Crystal; Symmetry; Functional; Result
HfZr₃Ru₄; Pmmm; r2SCAN meta-GGA; "partial DOS of Hf 5d states at EF per eV and Hf atom 0.17; partial DOS of Zr 4d states at EF per eV and Zr atom 0.23; partial DOS of Ru 4d states at EF per eV and Ru atom 0.14"
NpIr2Si2; P4/nmm; r2SCAN meta-GGA; "partial DOS of Np 6d states at EF per eV and Np atom 0.54; partial DOS of Np 5f states at EF per eV and Np atom 0.59; partial DOS of Ir 5d states at EF per eV and Ir atom 0.30; partial DOS of Si 3p states at EF per eV and Si atom 0.26"
TiCoPt₂; I4/mmm; r2SCAN meta-GGA; "partial DOS of Ti 3d states at EF per eV and Ti atom 0.66; partial DOS of Co 3d states at EF per eV and Co atom 0.47; partial DOS of Pt 5d states at EF per eV and Pt atom 0.15"
Y2PtCu; Pmn21; r2SCAN meta-GGA; "partial DOS of Y 4d states at EF per eV and Y atom 0.89; partial DOS of Pt 5d states at EF per eV and Pt atom 0.12; partial DOS of Cu 3d states at EF per eV and Cu atom 0.068"